Computed values

When Sc6SiSe5 (C2/m) is calculated with r2SCAN, the maximum phonon energy is 48 meV.
When Ti3TaN4 (Pm-3m) is calculated with r2SCAN, the maximum phonon energy is 81 meV.
When AlTm2Si2 (Immm) is calculated with r2SCAN, the maximum phonon energy is 51 meV.
When holes in In7GaP8 (F-43m) is calculated with PBEsol on HSE06 bands + spin-orbit coupling, the maximum phonon energy is 43 meV.
When breithauptite (NiSb) (P63/mmc) is calculated with r2SCAN, the maximum phonon energy is 33 meV.
When LuAgSn (P-62m) is calculated with r2SCAN, the maximum phonon energy is 23 meV.
We ran r2SCAN on YNi4As2 (P42/mnm) and found that its maximum phonon energy is 35 meV.
When LiNb2O5 (Cmcm) is calculated with r2SCAN, the maximum phonon energy is 98 meV.
When TlSc3B (Pm-3m) is calculated with PBEsol + spin-orbit coupling, the maximum phonon energy is 65 meV.
We ran r2SCAN on Ti4P3 (I-43d) and found that its maximum phonon energy is 50 meV.
When Pd2SrP2 (I4/mmm) is calculated with r2SCAN, the maximum phonon energy is 47 meV.
When Sc2GeSe (R-3m) is calculated with r2SCAN, the maximum phonon energy is 35 meV.